Ca2MgBi2 in Cmc21, elements: metals by r2SCAN+rVV10 -> energy of the cheapest swap of two unlike atoms 1.09 eV
alpha-magnesium silver antimonide by r²SCAN -> energy of the cheapest swap of two unlike atoms 0.42 eV